Calculated properties

Formula; Symmetry; Case; Method; Remark; Result
(010)-oriented orthorhombic K2PdF3Br surface; Amm2, orthorhombic; slab thickness = 19.8 Å; HSE06; -; EA 3.2 eV
FeCo3Ga2; P4/mmm; -; HSE12s; doubtful: the cells may be in different spin or electronic states, so their differences needn't come from the stated change; "density of electronic states g(E) within roughly 0.2 eV on either side of the Fermi level 0.254 states/eV per atom; spin polarization around the Fermi energy -22.29 %"
SrAg6Zn6; C2/m; -; r2SCAN+SOC; -; density of electronic states g(E) within roughly 0.4 eV on either side of the Fermi level 0.310 states/eV per atom
MgRh2NiC; P4/mmm; Co substituting for Rh, 1 in 12; HSE03; -; density of electronic states g(E) within roughly 0.4 eV on either side of the Fermi level 0.204 states/eV per atom
monoclinic MgGaSnN3; Cc, monoclinic; point defect Ga_Mg^×, 36 atoms per supercell; r2SCAN; -; "mean outward NN displacement Δr around the defect -0.106 Å; largest host-atom relaxation distance 0.113 Å"
tetragonal RhPtAl2; P4/mmm, tetragonal; -; PBEsol+DMFT; -; "largest screened d-shell local moment in the paramagnetic phase 0.016 μB; maximum instantaneous local moment of a d shell 1.114 μB; mass enhancement m*/m 1.037"
tetragonal LiLa2AuO2Se2; P-4m2, tetragonal; point defect Cd_Li, substitution level 1/4; PET-OMat-S (machine-learned potential); -; ΔE_sub 2.0 eV
PbS2; Pnnm; (010) surface, 10.5 Å film; MS2; -; EA 3.3 eV
triclinic RbSbS2; P-1, triclinic; point defect Bi_S (site 1 of 4), substitution level 1/16; r2SCAN50; -; "theoretical largest gap near EF 3.094 eV; theoretical highest occupied to lowest unoccupied eigenvalue gap 3.094 eV; M_tot per cell 1 μB; highest spin magnetic moment among all atomic sites 0.491 μB"
(101)-oriented tetragonal TaPt surface; P4/mmm, tetragonal; slab thickness = 18.4 Å; HSE12s; -; work function φ 4.9 eV
tetragonal HfMnCu4Ga2; P4/mmm, tetragonal; -; r2SCAN; -; volume per atom 14 Å^3/atom
orthorhombic Ni5In3; Cmmm, orthorhombic; -; r2SCAN; -; volume per atom 14 Å^3/atom
(010)-oriented orthorhombic ZnTiO3 surface; Cmc21, orthorhombic; slab thickness = 13.7 Å; LDA; -; ionization potential (IP) 6.4 eV
LaHg2Zn; Fm-3m; Sn substituting for Zn, 1 in 8; r2SCAN; doubtful; ΔE_sub -0.4 eV
orthorhombic Y2PSe; Cmcm, orthorhombic; -; PBEsol; -; volume per atom 23 Å^3/atom
monoclinic Pb4Cd3SeTe6; C2/m, monoclinic; point defect Sn_Pb (next to 2 Se and 4 Te), 25% Sn doping; PBEsol; -; "a 14.48 Å; b lattice parameter 4.382 Å; c lattice constant 13.07 Å; average distance from the impurity site to the 6 nearest atoms 3.087 Å; change in cell volume per atom -1.119 %"
(311)-oriented L12-ordered Fe3Pt surface; -; slab thickness = 6.6 Å; LDA; -; magnetic moment per atom 2.2 μ_B/atom
Ca3BSbO3; P63/mmc; Cl substituting for O, 1 in 18; LDA; doubtful; "M_tot per cell 0.000 μB; highest spin magnetic moment among all atomic sites 0.000 μB"
(11-20)-oriented hexagonal NaBeP surface; P-6m2, hexagonal; slab thickness = 20.1 Å; SCAN; doubtful: it includes the strain energy of another functional's geometry; surface energy σ 1.0 J m-2
(100)-oriented tetragonal LaRh2Si2N surface; I4/mmm, tetragonal; slab thickness = 8.0 Å; r2SCAN+SOC; doubtful: it includes the strain energy of another functional's geometry; surface energy σ 1.9 J m-2
rhombohedral Ti2Cr2CN3; R-3m, rhombohedral; point defect V_Cr^×, 32 atoms per supercell; PBEsol; doubtful; "density of electronic states g(E) within roughly 0.4 eV on either side of the Fermi level 0.600 states/eV per atom; spin polarization around the Fermi energy 9.99 %; M_tot per cell 1.517 μB; highest spin magnetic moment among all atomic sites 1.322 μB"
orthorhombic ordered In0.25Ga0.75As0.125P0.125Sb0.75; Imm2, orthorhombic; -; PET-OMAD-S (machine-learned potential); -; formation energy -0.1 eV atom⁻¹
Cs2NaCeCl6; Fm-3m; -; PBEsol; -; highest spin magnetic moment among all atomic sites 0.967 μB
tetragonal CaB2C2; I4/mcm, tetragonal; point defect Y_Ca, substitution level 1/8; r2SCAN; -; ΔE_sub -0.7 eV